According to r2SCAN+rVV10, the reaction Si2H6 → SiH3* + SiH3* (dissociative adsorption) on bare TiN(100) (1.16 nm² cell) has a d(Si–Si) at the TS (bond cleaved) of 2.67 Å and a lower bound on the magnitude of the imaginary frequency at the transition state of 196 cm⁻¹. According to ωB97M-V//r2SCAN+rVV10, the reaction SiH4(g) + Cl* → H* + SiH3Cl(g) (exchange with a surface group; the two bonds swap partners) at a surface Si atom on Cl-terminated Si(001)-(2×1) (A = 2.36 nm² per surface cell) (remark: not checked against measurements; includes a rearrangement after desorption) has an overall energy barrier including desorption (largest rise from any state to a later one) of 1.65 eV. At the transition-state theory on HSE06-D3(BJ)//r2SCAN+rVV10 level, the reaction O-H* + AlMe3 → O-AlMe2* + CH4 (AlMe3 = trimethylaluminium) at a full inhibitor layer of acetic acid (bound by AcOH + OH* → C2H3O2* + H2O; 5.4 per nm²) on OH-terminated amorphous Al2O3 (7.2 OH nm⁻²) (1.11 nm² slab cell, gas phase at 10 Pa) (remark: not checked against measurements; from a constrained structure, not a true saddle; one patch of a glass that a learned potential made; the reference layer relaxed to a lower form; the slab has a lower form; with estimated vibrations) shows an Arrhenius activation energy of the reaction from the adsorbed state at 250 °C of 1.39 eV, a log10(k/s⁻¹) from the adsorbed state at 250 °C of -0.3, a common logarithm of the rate coefficient for the reverse process (per second) at 250 °C of 8.8 and a log10 of the reactive sticking coefficient at 250 °C of -7.2. At the r2SCAN ΔSCF on r2SCAN+rVV10 geometries level, a Cl atom (bonded to 3 W of the surface) of reacted ClF3 (split into Cl (on W) and 3 × F (on W)) on bare W(110) (coverage 0.88 per nm²) (remark: its lab check passed, but had no case like this; other products may be lower) shows a Cl 2p3/2 BE (vs. EF, one-point calibration to experiment) of 199.64 eV. According to PBE0-D3(BJ)//ωB97X-D3(BJ), the gas-phase dissociative electron attachment e⁻ + AlMe2(NH2) → AlMe2 + NH2⁻ (remark: not checked against measurements) has a thermochemical onset at 0 K of 3.94 eV. According to B3LYP-D4/C-PCM, the first transition state in the aqueous cleavage of the Si-O bond of SiF3-OPO(OH)2 (a cluster model of phosphosilicate glass) by HF with H3O⁺ (3 further explicit waters, etchant at 1 mol/L, its parts already together, associative path; at this point: Si-F forms and H transfer) has an internuclear distance of the scissile Si–O bond to the leaving group of 1.618 Å, a magnitude of the imaginary vibrational frequency of 163 cm⁻¹, a length of the partially formed Si-F bond of 2.412 Å and a ∠(incoming group···central atom–leaving group) of 79 deg. According to optB88-vdW//rev-vdW-DF2, the reaction SiH2Br2* → SiHBr2* + H* on Si-terminated C54-TiSi2(111) (remark: the same calculation in rev-vdW-DF2 missed its lab check; no saddle, as the path falls straight to the products; the top lies below the separated reactants or products) has an energy of the highest point on the proposed path relative to the adsorbed reactant of -0.04 eV and an Ea,app along the proposed path (gas-phase reactant as reference) of -0.59 eV. At the DD-PBE0 on HSE06 geometries level, the Ni_i defect in monoclinic HfO2 (No. 14) (charge +3, spin 1/2, about C1 symmetry, nucleus: Ni with 4 O at 1.83 Å and 2 Hf at 2.56 to 2.61 Å, part of the defect and with the most spin) (remark: not checked against measurements) shows a ⁶¹Ni quadrupole coupling constant of 44.3 MHz. At the rev-vdW-DF2//r2SCAN+rVV10 level, the reaction O-HfCl3* + HCOOH → O-HfCl2(O2CH)* + HCl (co-reactant's ligand exchange; following O-H* + HfCl4 → O-HfCl3* + HCl; the grafted Hf is bonded to one O and one OH of the surface) on silanol-terminated SiO2(101) in the α-cristobalite structure, αOH = 4.9 OH/nm² (single silanols only) (A = 1.63 nm² per surface cell) (remark: r2SCAN+rVV10 missed its lab check on barriers; the saddle may be that of another motion) shows an activation energy from the adsorbed state of 0.84 eV, a TS energy vs. separated reactants of -0.11 eV, an energy barrier of the reverse surface reaction, from adsorbed products of 0.04 eV and an overall energy barrier including desorption (largest rise from any state to a later one) of 1.00 eV. According to HSE06, the V_O–V_O complex in ordered Hf0.5Zr0.5O2 (No. 7) (alloy with ordered site occupancies, energetically preferred defect structure taken separately for each charge) (remark: its two charges lie on unlike sites or axes; not checked against measurements) has a (+1/+2) CTL above the VBM of 3.84 eV, a ∂(ε(+2/+1) − E_VBM)/∂P of -6 meV/GPa and a ∂(E_CBM − ε(+2/+1))/∂P of 17 meV/GPa. At the HSE06 on r2SCAN geometries level, an O atom (bonded to 2 In and 2 Zn; 2.83 Å from the defect) at an O vacancy holding two H (charge 0; as two H on metals; the missing O was bonded to 2 In and 1 Zn; nearest metals Zn at 1.9 Å, In at 2.0 Å, In at 2.1 Å, In at 3.1 Å and In at 3.4 Å) in amorphous In-Zn-O with In:Zn = 1:1 (remark: such values missed their lab check; a learned potential made the glass; includes a lasting rearrangement of the glass) shows a C_Q(¹⁷O) of 2.75 MHz. At the r2SCAN ΔSCF on r2SCAN+rVV10 geometries level, a Zr atom (in C6H17N2OZr; bonded to 2 N and O, and to 2 O of the surface) of the adsorbed product of the step O-Zr(NEtMe)3* + H2O → O-Zr(NEtMe)2(OH)* + HNEtMe (earlier: Zr(NEtMe)4 binds at O-H and loses NEtMe as HNEtMe) on amorphous InGaZnO4 with a surface OH density of 6.9 nm⁻² (at a coverage of 0.86/nm²) (remark: not checked against measurements; one small patch, and a learned potential made the glass; the surface is metastable, as it has a lower form; the product may have lower forms; less sure for a transition metal in a compound) shows a core-level Zr 3d5/2 binding-energy shift (relative to Zr bonded to 4 N in gaseous Zr(NEtMe)4) of 0.63 eV, an initial-state part of the Zr 3d5/2 shift (relative to Zr bonded to 4 N in gaseous Zr(NEtMe)4) of 1.14 eV and a final-state (screening) part of the Zr 3d5/2 shift (relative to Zr bonded to 4 N in gaseous Zr(NEtMe)4) of -0.51 eV.